Computed values

orthorhombic ordered Mg0.5Zn0.5O (Pmn2_1, no. 31) ((001)-plane biaxial strain: -1%) was studied in PBEsol, where its ΔE vs. the undeformed cell equals 1.012 meV/atom and its average in-plane normal stress (+ tensile, − compressive) equals -1.280 GPa.

orthorhombic HgCdSSe (Pmm2, no. 25) ((001) in-plane biaxial strain of +3.6%, no out-of-plane cell relaxation) was studied in Stillinger-Weber (force field), where its ΔE vs. the undeformed cell equals 26.39 meV/atom and its average in-plane normal stress (+ tensile, − compressive) equals 4.170 GPa.

Within rigid-ion Morse (force field), orthorhombic GeSi2O6 (C222, no. 21) (-1% uniaxial deformation along [100]) is found to have a ΔE vs. the undeformed cell of 0.557 meV/atom and a uniaxial stress (+ tensile, − compressive) of -1.193 GPa.

Within r2SCAN, B1 lithium chloride ((001)-plane biaxial strain: -1%) is found to have a ΔE vs. the undeformed cell of 0.727 meV/atom and an average in-plane normal stress (+ tensile, − compressive) of -0.716 GPa.

Within PET-OMat-S (machine-learned potential), orthorhombic MoWTa2C4 (Amm2, no. 38) ((010) in-plane biaxial strain of +3%, no out-of-plane cell relaxation) is found to have a ΔE vs. the undeformed cell of 41.07 meV/atom and an average in-plane normal stress (+ tensile, − compressive) of 18.72 GPa.

Within PBEsol, a sheet of Ge2PBr (+1% biaxial strain in its plane) is found to have a ΔE vs. the undeformed cell of 1.171 meV/atom and a mean normal membrane stress (tension positive) of 0.900 N/m.

Within GFN1-xTB (tight binding), InGaN2 (Pmc21) (+1.5% uniaxial strain along [010], other dimensions held) is found to have a ΔE vs. the undeformed cell of 1.438 meV/atom and a uniaxial stress (+ tensile, − compressive) of 2.046 GPa.

Within PET-MAD-S 1.6 (machine-learned potential), MgZn3S4 (P-43m) (-1% biaxial strain in the (111) plane) is found to have a ΔE vs. the undeformed cell of 1.713 meV/atom and an average in-plane normal stress (+ tensile, − compressive) of -1.395 GPa.

Within PET-OMAD-S (machine-learned potential), orthorhombic NbPb2ScO6 (Amm2, no. 38) ((100)-plane biaxial strain: -2%) is found to have a ΔE vs. the undeformed cell of 6.734 meV/atom and an average in-plane normal stress (+ tensile, − compressive) of -4.195 GPa.

Within PET-OMAD-S (machine-learned potential), Ta3Nb3As2P4 (Cm) (-1% biaxial strain in the (001) plane) is found to have a ΔE vs. the undeformed cell of 2.618 meV/atom and an average in-plane normal stress (+ tensile, − compressive) of -2.678 GPa.

monoclinic ordered Hf0.6Zr0.4N (C2/m, no. 12) (-1% uniaxial deformation along [100]) was studied in PET-MAD-S 1.6 (machine-learned potential), where its ΔE vs. the undeformed cell equals 0.962 meV/atom and its uniaxial stress (+ tensile, − compressive) equals -2.592 GPa.

Within MACE-MPA-0 (machine-learned potential), tetragonal TiPbCaSrO6 (I-4, no. 82) ((001)-plane biaxial strain: -2.25%) is found to have a ΔE vs. the undeformed cell of 10.03 meV/atom and an average in-plane normal stress (+ tensile, − compressive) of -5.546 GPa.

Within PET-MAD-S 1.6 (machine-learned potential), wurtzite MgTe (P63mc) (+2% biaxial strain in the (11-20) plane) is found to have a ΔE vs. the undeformed cell of 4.670 meV/atom and an average in-plane normal stress (+ tensile, − compressive) of 1.091 GPa.

trigonal AlIn5P4As2 (P3m1, no. 156) ((0001) in-plane biaxial strain of -3%, no out-of-plane cell relaxation) was studied in MACE-MPA-0 (machine-learned potential), where its ΔE vs. the undeformed cell equals 24.89 meV/atom and its average in-plane normal stress (+ tensile, − compressive) equals -5.345 GPa.

Within PBE, monoclinic Sn3HfO8 (Pm, no. 6) (-1.6% uniaxial deformation along [100]) is found to have a ΔE vs. the undeformed cell of 0.150 meV/atom and a uniaxial stress (+ tensile, − compressive) of -0.098 GPa.

Within GFN1-xTB (tight binding), Pb4SeSTe2 (P4/mmm) (+4.5% shear strain between [001] and [110]) is found to have a ΔE vs. the undeformed cell of 2.636 meV/atom and a stress in shear of 0.685 GPa.

orthorhombic HfWO4 (Cmmm, no. 65) ((001)-plane biaxial strain: -2.4%) was studied in MACE-MPA-0 (machine-learned potential) (remark: doubtful: it relaxed to a cell whose proportions differ from the given one's by over 8%), where its ΔE vs. the undeformed cell equals 11.21 meV/atom and its average in-plane normal stress (+ tensile, − compressive) equals -6.108 GPa.

Within SevenNet-l3i5+D3(BJ) (machine-learned potential), calcite-type nitrate of soda ((0001) in-plane biaxial strain of +1.5%, no out-of-plane cell relaxation) is found to have a ΔE vs. the undeformed cell of 1.472 meV/atom and an average in-plane normal stress (+ tensile, − compressive) of 1.217 GPa.

Within SevenNet-l3i5 (machine-learned potential), orthorhombic SnGeSi2O8 (Cmm2, no. 35) ((100)-plane biaxial strain: -1.6%) is found to have a ΔE vs. the undeformed cell of 9.535 meV/atom and an average in-plane normal stress (+ tensile, − compressive) of -10.36 GPa.

BaPbZr2O6 (Amm2) (+3% biaxial strain in the (001) plane) was studied in MACE-MPA-0+D3(BJ) (machine-learned potential), where its ΔE vs. the undeformed cell equals 21.89 meV/atom and its average in-plane normal stress (+ tensile, − compressive) equals 7.471 GPa.

Within MEAM (force field), Fe2Co3Ni3 (Pmmm) (+3% biaxial strain in the (001) plane) is found to have a ΔE vs. the undeformed cell of 13.59 meV/atom and an average in-plane normal stress (+ tensile, − compressive) of 5.926 GPa.

Within MACE-MPA-0 (machine-learned potential), orthorhombic ordered W0.2Mo0.8 (Fmmm, no. 69) ((001)-plane biaxial strain: -1%) is found to have a ΔE vs. the undeformed cell of 4.839 meV/atom and an average in-plane normal stress (+ tensile, − compressive) of -5.037 GPa.

monoclinic Ni6Pt7Co (C2/m, no. 12) (+1.5% uniaxial deformation along [001]) was studied in MACE-MPA-0 (machine-learned potential), where its ΔE vs. the undeformed cell equals 1.843 meV/atom and its uniaxial stress (+ tensile, − compressive) equals 2.944 GPa.

Within SevenNet-0+D3(BJ) (machine-learned potential), Sb4OSe4Te (Cm) (-1% biaxial strain in the (100) plane) is found to have a ΔE vs. the undeformed cell of 0.974 meV/atom and an average in-plane normal stress (+ tensile, − compressive) of -0.601 GPa.